We ran PBE on B4 Co1 Ta1 (No. 65) and found that its density is 9.41 g/cm³, its energy above competing phases is 101 meV/atom, its cohesive energy is 6.73 eV/atom and its states at Fermi level is 0.20 per eV per atom. We ran r2SCAN on BiRuTcO6 (R3) and found that its density is 7.37 g/cm³, its energy above competing phases is 180 meV/atom and its cohesive energy is 4.77 eV/atom. When Ba1 Fe2 O5 Ra1 (No. 71) is calculated with r2SCAN, the largest atomic moment is 3.52 μB, the magnetisation is 0.00 T and the lead of parallel spins over the best other order is -309 meV per magnetic atom. We ran PBE on Ir and found that its magnetic moment is 0.00 μB/atom.